Simulation summary

Crystal  Case  Functional  Remark  Initial-state chemical shift of the O 1s binding energy from its mean in the defect-free film [eV]  O 1s binding energy shift in the initial-state approximation, relative to the same atom without the defect [eV]
amorphous InGaZnO4 (cooled at 3 K/ps)  O atom (bonded to 1 In and 3 Zn; 2.92 Å from the defect) at an O vacancy holding one H (charge -1; as H on metal; the missing O was bonded to 3 In; nearest metals In at 1.9 Å, In at 1.9 Å, In at 2.0 Å, Zn at 2.9 Å and Ga at 3.5 Å)  r²SCAN  not checked against measurements; a learned potential made the glass; metals trap two of the electrons, and in HSE06 such forms are almost never as stable as charge +1; includes a lasting rearrangement of the glass; without the cell's charged background, about 0.2 eV higher per unit of positive charge; with the core hole its sign may differ  -0.03  0.29